First-principles data

compound; symmetry; system; functional; remark; result
ZrBi; P4/nmm; (110) surface, 11.2 Å film; DFT (LDA); -; density of states within about 0.2 eV of the Fermi level 0.569 states/eV per atom
(001) WUC2 surface; Pnma, no. 62; 16.5 Å film; hybrid DFT (HSE06); doubtful: it includes the strain energy of another functional's geometry; surface energy 3.3 J/m²
cinnabar-type mercuric selenide; -; Nb_Hg, 1 in 12; r²SCAN+D3(BJ); doubtful: it includes the strain energy of another functional's geometry; substitution energy 0.7 eV
Al3MnLa; Pm-3m, no. 221; neutral N_i, 40-atom cell; N12; -; density of states within about 0.4 eV of the Fermi level 0.372 states/eV per atom